DFT results

ZnTe (F-43m), vacancy on Te's site, charge +2 by r²SCAN (remark: a lower structure may have been missed; this charge state may not be the stable one) => zinc–vacancy separation for the 4 closest zinc atoms 3.29 Å